With r2SCAN+rVV10, we obtain for InMe3 adsorbed on fluorinated anatase TiO2(001), with 4.7 terminal F per nm² (coverage 0.78 per nm², intact) (remark: the real surface's reconstruction is left out; a bond of the surface opens) a shortest bond length between an In atom of the adsorbate and an F atom of the surface of 2.22 Å, a shortest bond length between an C atom of the adsorbate and an Ti atom of the surface of 2.15 Å and a largest-magnitude change in In-C bond length on adsorption (signed) of 0.373 Å.